First-principles data

Calculations on polar orthorhombic (Pca21) HfO2 ((001) film at -2% biaxial strain, single domain, axis 1 the long one and 3 along the polarization as counted from fluorite) with LDA (remark: not checked against measurements) yield an effective piezoelectric coefficient d33,f of a clamped film along the film normal of -2.09 pm/V. Calculations on a Cl atom (in C3H8ClOSi; bonded to Si; accepting an H bond from O) of the adsorbed product of the step O-Si(nPr)Cl2* + H2O → O-Si(nPr)Cl(OH)* + HCl (earlier: Si(nPr)Cl3 binds at O-H and loses Cl as HCl) on amorphous SiO2 surface with OH at an areal density of 4.1 nm⁻² (adsorbed at a surface density of 0.69 × 10¹⁴ per cm²) with HSE06 ΔSCF on r²SCAN+rVV10 geometries (remark: its lab check passed, but had no case like this; one small patch, and a learned potential made the glass; the surface is metastable, as it has a lower form; the product may have lower forms) yield an EB(Cl 2p3/2) (adsorbate-free surface E_vac = 0, calibrated to one experimental line) of 205.57 eV. With r2SCAN, we obtain for wurtzite AlN alloyed with Sc at 27.1% of the cation sites (biaxially strained (0%) (0001) film, single Al35Sc13N48 SQS, coherent polarization reversal through the layered hexagonal phase) a ½ΔP on switching, c-axis component of 116.5 μC/cm². Calculations on the point defect Al_{N} in cubic TiN (titanium mononitride) (Fm-3m) (Δμi ≤ 0 and vacancy E_f ≥ 0 as the only bounds on the rich limits, no limits from other compounds) with RPBE on r²SCAN geometries (remark: not checked against measurements) yield a solution energy of Al under Ti-rich conditions, relative to bulk Al of 5.86 eV and a solution energy of Al under N-rich conditions, relative to bulk Al of 7.63 eV. With r²SCAN+rVV10//rev-vdW-DF2, we obtain for the elementary step SiHN(CH3)2* + * → N(CH3)2* + SiH* on Mo(110) (remark: the same calculation in rev-vdW-DF2 missed its lab check) an activation barrier relative to the adsorbed reactant of 0.48 eV. With ωB97M-V//ωB97X-D3(BJ), we obtain for the gas-phase dissociation CH2FCH2⁻ (in loosely held pieces) → CH2F + CH2⁻ (parent molecule: 2-fluoroethyl radical) (remark: not checked against measurements) an energy change on dissociation at 0 K of 5.45 eV. Calculations on a stack of α-In2Se3-type Ga2Se3 (fourfold side down), α-In2Se3-type Ga2Se3 (fourfold side down) and α-In2Se3-type Ga2Se3 (fourfold side up) (bottom to top) in AbBcA BcCaB CbAaC stacking (sites lettered from the bottom, anions in capitals) with LDA (remark: not checked against measurements; rough, as the gap is nearly or fully closed) yield a vertical distance between the adjacent surface atomic planes of layers 1 and 2, counted from the bottom of 2.981 angstrom and a vertical distance between the adjacent surface atomic planes of layers 2 and 3, counted from the bottom of 2.967 angstrom. With ωB97M-V/SMD//B3LYP-D4, we obtain for HF2⁻ attack on a Ge(OH)2F-SiH3 cluster representing SiGe with Ge–Si bond rupture in aqueous medium (extra explicit waters: 3, etchant: 1 M, mechanism: associative) (remark: this method missed its lab check; the change with temperature is unreliable; B3LYP-D4 and ωB97M-V disagree, so the saddle may be misplaced; ωB97M-V's barriers for Ge and SiGe are far above those from measured etch rates) an overall free-energy barrier ΔG‡ (80 °C, largest climb from the reactants or any earlier minimum) of 162.6 kJ mol⁻¹ and a log10 of the per-bond transition state theory rate in s⁻¹ at 80 °C in 1 M etchant of -11.2.